Computed values

With PBEsol, we obtain for cubic CdTe in F-43m (isotropic in-plane tensile strain, (100) orientation, out-of-plane lattice spacing optimized) (remark: not checked against measurements; in r2SCAN an instability sets in before the peak) a theoretical strength σ_th under biaxial loading (first maximum of true stress vs. strain) of 5.60 GPa and a biaxial ε_eng at σ_peak of 20 %.

With r²SCAN, we obtain for tetragonal Al3Ta in I4/mmm (D0₂₂, equal biaxial tensile strain within the (100) plane, zero stress along the plane normal) (remark: not checked against measurements; in r2SCAN an instability sets in before the peak) a theoretical strength σ_th under biaxial loading (first maximum of true stress vs. strain) of 16.7 GPa, a biaxial ε_eng at σ_peak of 10 % and a ratio of theoretical strength to biaxial modulus (σ_th/M) of 0.056.

Calculations on cubic AlAs in F-43m (isotropic in-plane tensile strain, (111) orientation, out-of-plane lattice spacing optimized) with HSE06 on r²SCAN geometries (remark: not checked against measurements) yield an estimated ideal biaxial strength σ_max at ε_peak(r2SCAN) of 14.7 GPa.

With r²SCAN, we obtain for LiTaO3 in R3c (LiNbO3-type structure, in biaxial tension in (0001), equal strains in the plane, free along its normal) (remark: not checked against measurements; the structure may change to another form before the highest stress; the functionals may not fail in the same way; in r2SCAN an instability sets in before the peak) a theoretical strength σ_th under biaxial loading (first maximum of true stress vs. strain) of 26.8 GPa, a biaxial ε_eng at σ_peak of 22 % and a ratio of theoretical strength to biaxial modulus (σ_th/M) of 0.106.